orthorhombic Bi<sub>2</sub>SiO<sub>5</sub> (Cmc2<sub>1</sub>, orthorhombic)
functional: r²SCAN
mass per unit volume: 7.82 g/cc
energy relative to the most stable decomposition products: 11 meV/atom
E<sub>coh</sub>: 4.89 eV atom⁻¹

NaPF6 (Fm-3m)
functional: r2SCAN+rVV10
mass per unit volume: 2.44 g/cc
energy relative to the most stable decomposition products: 19 meV/atom
E<sub>coh</sub>: 4.22 eV atom⁻¹
measured: density 2.369 g/cm³ (298 K)

V<sub>4</sub>AlC<sub>3</sub> MAX phase
functional: r²SCAN
mass per unit volume: 5.33 g/cc
energy relative to the most stable decomposition products: 13 meV/atom
E<sub>coh</sub>: 6.25 eV atom⁻¹
density of states at the Fermi energy: 0.39 per eV per atom
measured: density 5.16 g/cm³ (theoretical density from lattice parameters)

rhombohedral Th<sub>3</sub>AsN<sub>3</sub> (R3m, rhombohedral)
functional: r²SCAN
mass per unit volume: 9.85 g/cc
energy relative to the most stable decomposition products: -6 meV/atom
E<sub>coh</sub>: 6.83 eV atom⁻¹

scheelite-type YVO<sub>4</sub>
functional: r²SCAN
mass per unit volume: 4.78 g/cc
energy relative to the most stable decomposition products: 24 meV/atom
E<sub>coh</sub>: 6.63 eV atom⁻¹
measured: YVO4 (I41/amd): density 4.22 g/cm³ (298 K)

cubic HgGa<sub>2</sub>O<sub>4</sub> (Fd-3m, cubic)
functional: r²SCAN
mass per unit volume: 8.17 g/cc
energy relative to the most stable decomposition products: 48 meV/atom
E<sub>coh</sub>: 4.06 eV atom⁻¹

hexagonal Sc<sub>2</sub>Fe<sub>3</sub>Ir (P6<sub>3</sub>/mmc, hexagonal)
functional: r²SCAN
mass per unit volume: 8.19 g/cc
energy relative to the most stable decomposition products: 40 meV/atom
E<sub>coh</sub>: 5.30 eV atom⁻¹
density of states at the Fermi energy: 0.55 per eV per atom

orthorhombic ScNi<sub>4</sub>Si (Cmmm, orthorhombic)
functional: r²SCAN
mass per unit volume: 6.82 g/cc
energy relative to the most stable decomposition products: 5 meV/atom
E<sub>coh</sub>: 5.11 eV atom⁻¹
density of states at the Fermi energy: 0.62 per eV per atom

rhombohedral Rh<sub>3</sub>Pb<sub>2</sub>Se<sub>2</sub> (R-3m, rhombohedral)
functional: r²SCAN
mass per unit volume: 10.37 g/cc
energy relative to the most stable decomposition products: 9 meV/atom
density of states at the Fermi energy: 0.42 per eV per atom
measured: density 10.76 g/cm³ (X-ray density)

rhombohedral K<sub>6</sub>Na<sub>2</sub>MnW<sub>6</sub>O<sub>24</sub>·12H<sub>2</sub>O (R-3m, rhombohedral)
functional: r2SCAN+U+rVV10
mass per unit volume: 3.85 g/cc
energy relative to the most stable decomposition products: -2 meV/atom

K<sub>2</sub>V<sub>3</sub>O<sub>8</sub> fresnoite
functional: r2SCAN+U
mass per unit volume: 2.87 g/cc
energy relative to the most stable decomposition products: -16 meV/atom

pyrite-type NiAs<sub>2</sub>
functional: r²SCAN
mass per unit volume: 7.29 g/cc
energy relative to the most stable decomposition products: 18 meV/atom
E<sub>coh</sub>: 3.73 eV atom⁻¹
density of states at the Fermi energy: 0.22 per eV per atom
measured: density 7.24 g/cm³ (pyrite, 298 K)

orthorhombic ScSbTe (Pnma, orthorhombic)
functional: vdW-DF-cx
mass per unit volume: 6.60 g/cc
energy relative to the most stable decomposition products: 0 meV/atom

orthorhombic Cd<sub>2</sub>ZnS<sub>3</sub> (Imm2, orthorhombic)
functional: r²SCAN
mass per unit volume: 4.59 g/cc
energy relative to the most stable decomposition products: 12 meV/atom
E<sub>coh</sub>: 2.93 eV atom⁻¹

orthorhombic NbVP (Pnma, orthorhombic)
functional: r²SCAN
mass per unit volume: 6.94 g/cc
energy relative to the most stable decomposition products: -87 meV/atom
E<sub>coh</sub>: 5.82 eV atom⁻¹
density of states at the Fermi energy: 0.60 per eV per atom

elpasolite Cs<sub>2</sub>KInF<sub>6</sub>
functional: r²SCAN
mass per unit volume: 4.47 g/cc
energy relative to the most stable decomposition products: -39 meV/atom
E<sub>coh</sub>: 4.01 eV atom⁻¹

SrCu2Sn2 (I4/mmm)
functional: r²SCAN
mass per unit volume: 6.69 g/cc
energy relative to the most stable decomposition products: 25 meV/atom
E<sub>coh</sub>: 3.57 eV atom⁻¹
density of states at the Fermi energy: 0.31 per eV per atom

cubic Li<sub>2</sub>RhGe (F-43m, cubic)
functional: r²SCAN
mass per unit volume: 6.07 g/cc
E<sub>coh</sub>: 3.64 eV atom⁻¹
density of states at the Fermi energy: 0.402 per eV per atom

monoclinic HgCrO(PO<sub>4</sub>) (C2/c, monoclinic)
functional: r2SCAN+U
mass per unit volume: 6.41 g/cc
energy relative to the most stable decomposition products: 4 meV/atom

monoclinic ZnFeSi<sub>2</sub>O<sub>6</sub> (C2/c, monoclinic)
functional: r2SCAN+U
mass per unit volume: 4.01 g/cc
energy relative to the most stable decomposition products: 13 meV/atom

CoTi5Se10 (P-1)
functional: r²SCAN
mass per unit volume: 5.42 g/cc
energy relative to the most stable decomposition products: 2 meV/atom
E<sub>coh</sub>: 4.55 eV atom⁻¹
density of states at the Fermi energy: 0.38 per eV per atom

monoclinic CrVS<sub>3</sub> (P2<sub>1</sub>/m, monoclinic)
functional: r²SCAN
mass per unit volume: 3.79 g/cc
energy relative to the most stable decomposition products: 11 meV/atom
E<sub>coh</sub>: 4.53 eV atom⁻¹

orthorhombic Ca<sub>5</sub>Ga<sub>2</sub>N<sub>4</sub> (Cmce, orthorhombic)
functional: r²SCAN
mass per unit volume: 3.43 g/cc
energy relative to the most stable decomposition products: -10 meV/atom
E<sub>coh</sub>: 4.14 eV atom⁻¹
density of states at the Fermi energy: 0.22 per eV per atom
measured: Ca5Ga2N4 (phase not stated): density 3.42 g/cm³ (orthorhombic, X-ray density)

tetragonal Y<sub>2</sub>TiWO<sub>8</sub> (I-4, tetragonal)
functional: r²SCAN
mass per unit volume: 6.13 g/cc
energy relative to the most stable decomposition products: -1 meV/atom
E<sub>coh</sub>: 6.96 eV atom⁻¹